First-principles data

- rock-salt titanium nitride [Fm3̄m]: DFT-PBEsol λ_e-ph 0.672, electron MFP at 300 K 4.339 nm
- Al2BP2As [P3m1], +0.5% biaxial strain in the (0001) plane: B3LYP calculated VBM–CBM gap 2.55 eV
- half-Heusler SnPdTi: PBEsol on HSE06 bands+SOC orientation-averaged electron mobility at 300 K 141.6 cm²/(V s), μ_p at 300 K (isotropic average) 56.81 cm²/(V s)
- Ti2GaN [R-3m]: DFT (r2SCAN) in-plane ρ_0 × λ (⊥ c) 15.27 10⁻¹⁶ Ω m², ρ_0λ along c 15.39 10⁻¹⁶ Ω m²